Simulation summary

When W on In's site with added H near the interface of amorphous HfO2 on amorphous In3GaZn2O8 (1.3 Å into the amorphous In3GaZn2O8 from interface 1) is calculated with r2SCAN (remark: one site in one model; shallow levels aren't counted; includes a wider rearrangement of the stack; its depth differs with its charge), the stable charge q between the valence and conduction band edges of a-In₃GaZn₂O₈ is 4 e.
When oxygen vacancy with incorporated hydrogen near the interface between amorphous Al₂O₃ and the amorphous In₃GaZn₂O₈ beneath it (1.3 Å from interface 1 on the amorphous Al₂O₃ side) is calculated with HSE06 (remark: one site in one model; shallow levels aren't counted; the passivant doesn't stay bonded at the defect; includes a wider rearrangement of the stack; its depth differs with its charge), the stable charge q between the valence and conduction band edges of a-In₃GaZn₂O₈ is 3 e.